DFT results

Formula; System; Theory; Remark; Result
polar orthorhombic (Pca21) Hf0.5Zr0.5O2 with Ba on 6.25% of the cation sites and W on 6.25% of the cation sites; stress-free, one quasi-random Hf14Zr14Ba2W2O64 cell; r2SCAN+rVV10; -; "mean Bader net atomic charge on barium 1.55 e; mean Bader net atomic charge on hafnium 2.72 e; mean Bader net atomic charge on zirconium 2.68 e; mean Bader net atomic charge on tungsten 3.12 e; mean Bader net atomic charge on oxygen -1.33 e"
zinc blende gallium monoarsenide; defect pair of O replacing As and S replacing As, charge +1, spin 1/2, about Cs symmetry, nucleus: Ga with 4 As at 2.45 Å, 4.08 Å from the atom with the most spin, mean of 2 alike; r2SCAN on HSE06 geometries; this charge is never the stable one; net spin within the atom's Voronoi cell 0.024 electrons
pristine TiN (100) facet; "N atom (in C3H10NSi; bonded to H and Si, and to Ti of the surface) of the adsorbed product of the step SiMe3(NHSiMe3) → SiMe3* + NHSiMe3*, coverage = 0.86/nm2"; RPBE ΔSCF on r2SCAN+rVV10 geometries; "its lab check passed, but had no case like this; the program warned about the relaxation's electronic state; the product may have lower forms; the hole is probably overscreened in this small cell"; "N 1s core-level binding energy (CLBE, Fermi-level reference, aligned to one measured peak) 397.21 eV; ΔE_B(N 1s) relative to the substrate line 0.00 eV"
the aqueous cleavage of the Si-O bond of Si(OSiH3)(OH)2-OSiH3 (a cluster model of SiO2) by OH⁻; 6 further explicit waters, etchant at 1 mol/L, associative path; ωB97M-V/SMD//B3LYP-D4; this method missed its lab check; "Gibbs energy of activation at 25 °C taken as the largest increase from the reactants or any preceding minimum 65.9 kJ/mol; log10 of the Eyring rate constant per bond (s⁻¹) at 25 °C and 1 M etchant 1.3; log10 of the dilute-limit bimolecular TST rate constant per bond in M⁻¹ s⁻¹ at 25 °C 5.7"
In-Zn-O in the amorphous phase (In:Zn at. ratio 1:3); "O atom (bonded to 1 In and 3 Zn; 3.17 Å from the defect) at an O vacancy with one H 2.4 Å away (charge -1; as H on metal; the missing O was bonded to 1 In and 3 Zn; the metals nearest to the vacant site are In at 1.7 Å, Zn at 1.8 Å, Zn at 2.0 Å, Zn at 2.3 Å and In at 3.3 Å)"; DFT-r2SCAN; "not checked against measurements; a learned potential made the glass; it may ionize in a larger cell; metals trap two of the electrons, and in HSE06 such forms are almost never as stable as charge +1; without the cell's charged background, about 0.2 eV higher per unit of positive charge; with the core hole its sign may differ"; "initial-state O 1s core-level binding energy shift relative to the O average in the defect-free film 0.00 eV; ΔE_B(O 1s, initial state) with respect to the same site in the defect-free cell -0.09 eV"
H interstitial in amorphous Ga-Zn-O (Ga:Zn = 1:2); N = 156 atoms, sample 3; HSE06 + transition-state theory with r2SCAN prefactors; "a learned potential made the glass; the activation energy is too high, to judge by measurements"; log10 D_eff [cm²/s] (T = 100 °C, E_F = CBM, trapping at q = -1) -18.3
gas-phase formation of TiClF3 and HCl from TiCl2F2 and HF by protonolysis; -; r2SCAN-D4//ωB97X-D3(BJ); the same calculation in ωB97M-V missed its lab check on activation energies; activation enthalpy at 298 K relative to the separated reactants on the singlet surface 6.3 kJ/mol
Ga-Zn-O in the amorphous phase (Ga:Zn at. ratio 5:1); "O atom (bonded to 2 Ga and 1 Zn; 3.71 Å from the defect) at interstitial H (charge +1; as a hydroxyl; nearest metals Ga at 2.3 Å, Zn at 2.3 Å, Ga at 2.6 Å, Ga at 2.7 Å and Ga at 2.8 Å)"; LAK on r2SCAN geometries; "such values missed their lab check; a learned potential made the glass; includes a lasting rearrangement of the glass"; ¹⁷O quadrupolar coupling constant C_Q 5.32 MHz
reaction Ni(dmap)2* → Ni(dmap)* + dmap* on Al/Ni-terminated NiAl(110) precovered with 1.2 dmap per nm²; 1.64 nm² cell, dmap: 1-dimethylamino-2-propoxide; RPBE//rev-vdW-DF2; "the layer has a lower arrangement that the search missed; the search may have missed a lower arrangement of the layer; the clean surface was searched harder than the layer; DFT didn't follow the whole path; the clean surface's value is doubtful; it binds differently on the clean surface"; ΔΔE_TS (covered − clean, each vs. gas phase) 0.48 eV
Sc–O bond cleavage in the scandium silicate cluster model Sc(OH)2(H2O)–OSi(OH)3 by HF with H3O⁺ in aqueous solution; 3 more waters included explicitly, 1 mol dm⁻³ etchant with its components already associated, metal first takes up the new ligand; r2SCAN-D4/SMD//B3LYP-D4; "this method missed its lab check; includes the metal's uptake of water; the metal may hold too few waters; forms with a further bridge, which can be much lower, were left out"; G(product complex) − G(separated reactants) at 25 °C -118.7 kJ/mol
WCl5 adsorbed on fluorinated β-Ga2O3(010), with 2.9 terminal F and 8.7 bridging F per nm²; coverage 0.73 per nm², intact; rev-vdW-DF2//r2SCAN+rVV10; "not checked against measurements; the surface is metastable, as it has a lower form; at best metastable, as a reacted form is lower in r2SCAN+rVV10; a bond of the surface opens"; adsorption energy, defined as E(adsorbate/surface) − E(surface) − E(free adsorbate) -1.84 eV
the gas-phase ligand exchange InF3 + GeH4 → InHF2 + GeH3F; -; PW6B95-D3(BJ)//ωB97X-D3(BJ); not checked against measurements; activation enthalpy at 298 K relative to the separated reactants on the singlet surface 7.0 kJ/mol